crystal, case, functional, remark, result
P6_3/m Nb3Se4(10-10)/P6_3/mmc NiSb(0001), -, r2SCAN+rVV10, -, shortest interatomic distance across the interface 2.37 angstrom; contact potential difference -0.99 eV
largely disordered HfPt on amorphous HfO2 with 2 O/nm² between them, -, r2SCAN, a learned potential made the glass; this method failed its lab check, gate electrode EWF 3.709 eV
Pmmn Ag3Sn(001) on a R-3m RbHoSe2(10-14) substrate, -, r2SCAN+rVV10 with HSE06 band edges, this method failed a lab check: a barrier's change between two metals on one substrate; 4f levels left out, Schottky barrier to the conduction band 0.91 eV; Schottky barrier to the valence band 1.65 eV
NiSb/a-Al2O3 interface, -, r2SCAN with HSE06 band edges, a learned potential made the glass; doubtful, Schottky barrier to the valence band 3.649 eV
Fm-3m Li2O(111)/R-3c PrAlO3(0001), -, r2SCAN+rVV10, -, interface separation energy 0.94 J/m²; shortest interatomic distance across the interface 1.89 angstrom; interface dipole barrier -0.58 eV
I4/mmm MoSi2(001)/P6_3mc AlN(10-10), -, r2SCAN+rVV10, -, shortest interatomic distance across the interface 1.82 angstrom; interface dipole barrier 1.04 eV
a-Al0.7Ti0.3O1.2N0.3 in contact with GaN, -, dielectric-dependent PBE0, a learned potential made the glass, theoretical insulator bandgap Eg 4.899 eV
"In in place of Si at the interface of SiO2 on Si(001), model with a dimer", 1.69×10¹⁴ per cm², HSE06, a nearly equal site gives another shift; an idealized interface; this method failed its lab check, E_seg (from bulk Si) -0.20 eV
Al3Sc(111) on NaF(001) (rock salt structure), -, r2SCAN+rVV10, this method failed a lab check: a work of adhesion's change between two substrates, work of interfacial separation per unit area 0.41 J/m²; work of adhesion (limited to the metal's work of cohesion) 0.41 J/m²; contact angle 137 deg
TiB(101) (FeB type) with a Tl(0001) overlayer, -, r2SCAN+rVV10, -, work of interfacial separation per unit area 1.65 J/m²; work of adhesion (limited to the metal's work of cohesion) 0.94 J/m²; contact angle 0 deg; interfacial spacing d 2.01 angstrom
ZnSe0.25Te0.75/Cd0.25Mg0.75Se on InP(110), -, HSE06 + SOC, -, Ec(second layer) - Ec(first layer) -0.415 eV; Ev(first layer) - Ev(second layer) 1.385 eV; theoretical Eg(first layer) 1.892 eV; theoretical Eg(second layer) 2.863 eV
P6/mmm LaCu2(10-10)/Pnma LaYO3(100), -, r2SCAN+rVV10, this method failed a lab check: work of separation, interface separation energy 1.56 J/m²
Nb(110) on ZrO2(110) (polar orthorhombic hafnia structure), -, r2SCAN+rVV10, this method failed a lab check: a work of adhesion's change between two substrates, work of interfacial separation per unit area 2.13 J/m²; work of adhesion (limited to the metal's work of cohesion) 2.13 J/m²; contact angle 98 deg
LaSe/6H-SiC(000-1) interface, -, r2SCAN with HSE06 band edges, this method failed its lab check, Schottky barrier to the conduction band 2.70 eV; Schottky barrier to the valence band 0.21 eV
amorphous Ta0.9Al0.1O2.4 on monolayer WSe2, -, r2SCAN with hybrid band edges, a learned potential made the glass; this method failed its lab check, ΔEc (barrier for electrons) 0.254 eV; ΔEv (barrier for holes) 3.731 eV
Fm-3m Na2Se(111)/Aea2 Si2CN4(100) heterojunction, -, r2SCAN+rVV10 with HSE06 band edges, -, Ev(film) - Ev(substrate) 0.64 eV; Ec(film) - Ec(substrate) -2.18 eV
P4/mmm MnIr(112) on a Cmcm CaPtO3(110) substrate, -, r2SCAN+rVV10 with HSE06 band edges, this method failed a lab check: a barrier's change between two metals on one substrate, Schottky barrier to the conduction band 2.13 eV; Schottky barrier to the valence band 0.98 eV
Pca2_1 ZrO2(100)/Pnma NiSi(001), -, r2SCAN+rVV10, carriers leaked into the film; an idealized interface; this method failed its lab check, frozen-ion A/C of the interface -0.2 m²/F; ΔEOT in the optical (ion-clamped) limit -0.1 angstrom
PdCoO2/Si(110) interface, -, r2SCAN with HSE06 band edges, this method failed its lab check, Schottky barrier to the conduction band -0.05 eV; Schottky barrier to the valence band 1.16 eV
P6_3/mmc MoTe2(0001)/P-3m1 SrZn2P2(0001), -, r2SCAN+rVV10, -, interface separation energy 0.38 J/m²; shortest interatomic distance across the interface 3.18 angstrom; interface dipole barrier -0.30 eV
V3Pd/AlGaAs2(001) interface, -, r2SCAN, -, interface energy E_int 0.55 J/m²
Ni2Ge on In2AsP(001), -, r2SCAN with HSE06 band edges, this method failed a lab check: a barrier's change between two contacts on one III–V crystal; this method failed a lab check: a barrier's change between two nitrides or other such compounds on Si or Ge, Schottky barrier to the conduction band 0.04 eV; Schottky barrier to the valence band 0.71 eV
interstitial O atom at the GaP-on-Si(001) interface, 1.69×10¹⁴ per cm², HSE06, -, E_seg (from bulk Si) -0.20 eV; dopant energy at the interface relative to that in bulk GaP -1.59 eV; relative solute energy in bulk GaP (solute in bulk Si taken as zero) 1.39 eV; change in the band offsets of GaP relative to Si 0.06 eV
F-43m AlSb(100)/P4/nmm NdOBr(001) heterojunction, -, r2SCAN+rVV10 with HSE06 band edges, 4f levels left out, Ev(film) - Ev(substrate) 2.80 eV; Ec(film) - Ec(substrate) -1.14 eV
Im-3m Nb(100)/Fm-3m NdS(100), -, r2SCAN+rVV10, -, interface separation energy 1.93 J/m²; shortest interatomic distance across the interface 2.51 angstrom; contact potential difference 1.67 eV
Pm-3m SrMg(100)/Fm-3m LiI(100), -, r2SCAN+rVV10, -, shortest interatomic distance across the interface 3.25 angstrom; interface dipole barrier 0.74 eV
4H SiC(10-10) on Fm-3m BaS(100), -, r2SCAN+rVV10 with HSE06 band edges, -, Ev(film) - Ev(substrate) 1.24 eV; Ec(film) - Ec(substrate) 1.31 eV
P6_3mc GaN(11-20)/Cm InGa3N4(010) [wurtzite (11-20)], -, r2SCAN+rVV10, -, interface separation energy 3.92 J/m²; shortest interatomic distance across the interface 1.93 angstrom; interface dipole barrier 0.21 eV
amorphous SiO2/largely crystalline HfO2 with an oxide layer whose cations are 50% Ce and 50% Po, -, r2SCAN with HSE06's opening, a learned potential made the glass, theoretical band gap Eg of the slab 2.635 eV
Pm-3m SrMg(110) on a P4mm PbTiO3(100) substrate, -, r2SCAN+rVV10 with HSE06 band edges, this method failed a lab check: a barrier's change between two metals on one substrate, Schottky barrier to the conduction band 0.20 eV; Schottky barrier to the valence band 2.66 eV
Ni(111) on TaSi2(10−11) (C40 structure), -, r2SCAN+rVV10, -, interfacial spacing d 1.44 angstrom
P6_3/mmc Ti2AlN(0001)/I4/mmm SrGa4(112), -, r2SCAN+rVV10, -, interface separation energy 2.97 J/m²; shortest interatomic distance across the interface 2.56 angstrom; contact potential difference 1.02 eV